Crystal & Symmetry & Functional & Volume [Å³/atom] \\
\hline
tetragonal RbCa$_{2}$BrCl$_{4}$ & No. 140 & r²SCAN+rVV10 & 26.7 \\